DFT results

[DFT (r2SCAN)] DyNiIn2 intermetallic in Cmcm: average DOS within approximately ±0.2 eV of the Fermi level = 1.020 states/eV per atom, near-EF spin polarization = -59.84 %, maximum spin magnetic moment on a single atom = 4.676 Bohr magnetons
[DFT (r2SCAN)] (100)-oriented CdHg4Se4Te surface in I-4m2, t_film = 8.8 Å: E_vac − E_VBM = 5.4 eV
[DFT-PBEsol] CuMoO4 in Cmcm, (110) surface, 14.4 Å film: maximum spin magnetic moment on a single atom = 0.693 Bohr magnetons
[hybrid DFT (HSE06)] Ca4ZnCu5Al2 intermetallic in Amm2: calculated band gap = 0.0 eV
[r²SCAN-L] (11-20)-oriented BrCsF6 surface in R-3m, t_film = 11.5 Å: EA = 4.3 eV
[WC] manganese nickel silicide MnNi4Si6 in I-42m (remark: doubtful: it includes the strain energy of another functional's geometry): ΔHf = -0.3 eV/atom
[DFT (r2SCAN)] La6RhZn2 intermetallic in P-62m: average DOS within approximately ±0.4 eV of the Fermi level = 1.198 states/eV per atom
[DFT-PBEsol] rubidium silver platinum fluoride RbAgPtF6 in P312, neutral Li interstitial defect, 27 atoms per supercell (remark: doubtful): net magnetic moment of the simulation cell (spin only) = 0.408 Bohr magnetons, maximum spin magnetic moment on a single atom = 0.062 Bohr magnetons
[DFT (r2SCAN)] W2P3 in C2/m, (100) surface, 10.4 Å film: average DOS within approximately ±0.2 eV of the Fermi level = 0.403 states/eV per atom
[PET-OMat-S (machine-learned potential)] CdSb4Sn2Sr2Zn in Cm: transverse elastic wave velocity in the polycrystal = 1.744 km/s, ΘD (elastic) = 184.6 K
[SevenNet-l3i5 (machine-learned potential)] PtO2 in Pa-3, (001) surface, 4.9 Å film: surface energy σ = 1.0 J/m2
[hybrid DFT (HSE06)] B2Fe6Ge in Immm: average DOS within approximately ±0.4 eV of the Fermi level = 0.271 states/eV per atom, near-EF spin polarization = -22.18 %, maximum spin magnetic moment on a single atom = 3.021 Bohr magnetons
[rVV10] TiV3 intermetallic in Cmcm: average DOS within approximately ±0.2 eV of the Fermi level = 1.683 states/eV per atom
[PET-OMat-S (machine-learned potential)] SrMg6Zn4 in P-6m2, Ca substituting for Mg (12-fold site), 1 in 18: substitution energy E_sub = 0.0 eV
[HISS] La5Ru2Sn in Fmmm: average DOS within approximately ±0.4 eV of the Fermi level = 0.726 states/eV per atom
[DFT (LDA)] Al5As5In2P2 in Cm, neutral P-on-In antisite defect (next to 4 As), 42 atoms per supercell, pure elements as reference (remark: doubtful: it includes the strain energy of another functional's geometry): energy of formation = 2.0 eV